DFT results

| formula | space group | method | result |
|---|---|---|---|
| CrNbS4 | P2/m | r2SCAN+rVV10 | largest spin magnetic moment in an atom-centered sphere 2.58 μB |
| Ba2EuO6Pu | P21/c | r2SCAN+U | average Bader volume of Ba 24.0 Å^3; average Bader volume of Eu 14.8 Å^3; average Bader volume of Pu 14.4 Å^3; average Bader volume of O 14.9 Å^3 |